Simulation summary

The (110) surface of La2NiGa6 (Fm-3m) (12.5 Å film) was studied in DFT (PBEsol), where its density of states within about 0.2 eV of the Fermi level equals 0.513 states/eV per atom.